Calculated properties

MoW2Ta3 in Cmmm, neutral molybdenum antisite on the tantalum site (next to 2 Mo and 6 W), supercell size: 36 atoms / r2SCAN+SOC / density of states within about 0.4 eV of the Fermi level 0.687 states/eV per atom
W3O8 in P2/c, tungsten-site niobium (site 1 of 2), 1 out of 12 / PBEsol / density of states within about 0.4 eV of the Fermi level 0.409 states/eV per atom